compound; symmetry; system; theory; remark; ⁷³Ge quadrupolar coupling constant [MHz]; Voronoi spin population of the atom [electrons]
α-quartz germanium(IV) oxide; P3121; complex of an Y-for-Ge substitution and a Si-for-Ge substitution, charge 0, spin 1/2, about C1 symmetry, nucleus: Ge with 4 O at 1.70 to 1.77 Å, 4.04 Å from the atom with the most spin; DD-PBE0 on HSE06 geometries; a lower, rearranged state exists; 33.9; 0.000